First-principles data

KGdSe$_{2}$O$_{8}$ (space group No. 164); r²SCAN; effective density of valence states at 300 K: 3.9e+20 per cm³; distance to the next valence band of its spin: 0.00 eV; distance to the valence top of the other spin: 0.07 eV
Rb2LiAuH4 (space group Fddd); r²SCAN; nearest neighbours (Au–H): 1.78 Å; nearest neighbours (Li–H): 1.92 Å; nearest neighbours (Rb–H): 3.14 Å
Na$_{2}$AlCO$_{7}$P (space group No. 11); HSE; calculated least direct gap: 7.13 eV; calculated band gap with spin-orbit coupling: 7.11 eV
monoclinic cesium yttrium pyrophosphate (CsYP2O7) (space group P21/c, No. 14); r²SCAN+SOC; valence spin splitting: 0.00 meV; valence spin splitting coefficient α: 0.00 eV Å; conduction spin splitting: 0.00 meV; conduction spin splitting coefficient α: 0.00 eV Å
Mg$_{3}$Sb$_{2}$ (trimagnesium diantimonide) (space group No. 43); r²SCAN+rVV10; mean Bader basin volume (Mg): 8.5 Å³; mean Bader basin volume (Sb): 58.6 Å³
Sc$_{4}$GeSe$_{3}$ (space group No. 65); r²SCAN; absorption of a small sphere in water (400 to 700 nm): 18 μm²/μm³; absorption of a small sphere in water (700 to 1350 nm): 15 μm²/μm³
BiAg$_{4}$F$_{7}$ (space group No. 12); r²SCAN+rVV10; electron mass (along b): 0.51 m_e; electron mass (at 13° from a): 1.6 m_e; electron mass (at 13° from the normal to the ab plane): 2.5 m_e
Al$_{2}$AgMg$_{2}$ (space group No. 12); r²SCAN; states at the Fermi level: 0.30 per eV per atom
Zn$_{6}$Mg$_{2}$Ca (space group No. 191); r²SCAN; states at the Fermi level: 0.33 per eV per atom
BiRh$_{8}$La$_{3}$ (space group No. 160); r²SCAN; energy of formation: -0.5 eV/atom
α-aluminum orthophosphate; r²SCAN; shear modulus: 33.3 GPa; Young's modulus: 74.8 GPa; Poisson ratio: 0.12; density: 2.61 g/cm³; hydrostatic bulk modulus: 32.7 GPa; universal anisotropy index: 0.87; vs expt.: shear modulus = 33.02 GPa (α-quartz type, 298 K, Hill average from single-crystal constants, ultrasonic pulse), Poisson's ratio = 0.09 (α-quartz type, 298 K, Hill average from single-crystal constants, ultrasonic pulse), density = 2.618 g/cm³ (berlinite (α-quartz type), 298 K, X-ray diffraction), bulk modulus = 36 GPa (berlinite, single crystal, isothermal, K' assumed 4, diamond anvil cell XRD)
AgAsS$_{2}$ (space group No. 14); r²SCAN+rVV10; hole density of states mass: 1.2 m_e; effective density of valence states at 300 K: 3.2e+19 per cm³; distance to the next valence band: 0.45 eV
VCu$_{3}$Ba$_{2}$S$_{6}$ (space group No. 15); r²SCAN; hole mass (along c): 1.2 m_e; hole mass (along b): 1.5 m_e; hole mass (normal to the bc plane): 19 m_e
PbPt$_{2}$Ac (space group No. 51); r²SCAN; interband ε2 (0.5 eV): 56; interband ε2 (0.75 eV): 42; interband ε2 (1 eV): 28; interband ε2 (1.25 eV): 22; interband ε2 (1.5 eV): 22; interband ε2 (2 eV): 20
CuNiHfMg (space group No. 216); r²SCAN; permittivity at 633 nm (ε1): 0.08; permittivity at 633 nm (ε2): 11
ZnCsPS$_{4}$ (space group No. 11); r²SCAN+rVV10; mean electron mass: 1.70 m_e
PdNiLiF$_{6}$ (space group No. 102); HSE; calculated band gap: 2.6 eV
Hf$_{4}$FeS$_{8}$ (space group No. 12); r²SCAN; volume: 20 Å³/atom
C14H17IO3 (space group P-1); r²SCAN+rVV10; electrons per atom (filled shells, C 2p): 2.8; band centre from the valence band top (filled shells, C 2p): -4.70 eV; electrons per atom (filled shells, H 1s): 0.7; band centre from the valence band top (filled shells, H 1s): -4.98 eV; electrons per atom (filled shells, O 2p): 4.3; band centre from the valence band top (filled shells, O 2p): -4.22 eV
alpha-vanadium oxysulfate; r²SCAN+U+rVV10 shifted to the HSE06 gap; refractive index at 589 nm (across c): 1.82; refractive index at 589 nm (along c): 2.04; vs expt.: VO(SO4) (phase not stated): refractive index = 1.845 (at 589 nm, greatest principal value)
SrNa$_{2}$Br$_{4}$ (space group No. 74); r²SCAN+rVV10; electron density of states mass: 0.37 m_e; effective density of conduction states at 300 K: 5.6e+18 per cm³; distance to the next conduction band: 0.81 eV; hole mass: 2.6 m_e; hole density of states mass: 5.6 m_e; effective density of valence states at 300 K: 3.3e+20 per cm³
InSc$_{3}$O (space group No. 63); r²SCAN; plasma frequency: 3.22 eV; rms Fermi velocity: 3.38 ×10⁵ m/s; resistivity times mean free path: 17.3 ×10⁻¹⁶ Ω m²; lowest plasma frequency: 1.50 eV; highest plasma frequency: 4.79 eV; resistivity times mean free path along best axis: 8.57 ×10⁻¹⁶ Ω m²
CaICl (calcium chloride iodide) (space group No. 12); r²SCAN+rVV10 shifted to the HSE06 gap; refractive index at long wavelengths: 1.81; electronic permittivity: 3.28; refractive index at 589 nm: 1.85; birefringence at long wavelengths: 0.025; birefringence at 589 nm: 0.028; Abbe number: 31
Sn$_{2}$InSr$_{2}$ (space group No. 128); r²SCAN; width of hyperbolic range: 0.00 eV; mean interband ε2 from 800 to 2500 nm: 33
Bi$_{4}$Pd$_{3}$RhSr$_{2}$ (space group No. 115); r²SCAN+rVV10; interband ε2 (3 eV): 7.7; interband ε2 (5 eV): 7.9
MgZnIn2F6 (space group Fm-3m); HSE; calculated least direct gap: 3.61 eV; calculated band gap with spin-orbit coupling: 3.59 eV
AlVO$_{4}$ (aluminum orthovanadate) (space group No. 30); r²SCAN; mean Bader basin volume (Al): 3.3 Å³; mean Bader basin volume (V): 6.2 Å³; mean Bader basin volume (O): 11.4 Å³
Sr$_{3}$CeC$_{3}$O$_{13}$P (space group No. 160); r²SCAN+U; net moment: 0.0 μB/atom
Na$_{2}$Cu(C$_{5}$O$_{5}$)$_{2}$·6H$_{2}$O (space group No. 2); r²SCAN+rVV10; energy of formation: -1.0 eV/atom
Sn$_{4}$RhSr (space group No. 63); r²SCAN (remark: metallic, and in good metals electrons carry most of the heat); bulk over shear modulus: 3.18; longitudinal sound speed: 3.55 km/s; transverse sound speed: 1.67 km/s; mean sound speed: 1.88 km/s; Debye temperature: 192 K; minimum lattice thermal conductivity: 0.45 W/(m K)
BiTm$_{2}$Rb$_{3}$Te$_{6}$ (space group No. 12); r²SCAN+rVV10 (remark: 4f levels left out); energy above hull: 1 meV/atom; density: 5.92 g/cm³
CdCuRbO$_{2}$ (space group No. 13); r²SCAN; hole mass (at 2° from c): 1.6 m_e; hole mass (along b): 2.3 m_e; hole mass (at 2° from the normal to the bc plane): 6.1 m_e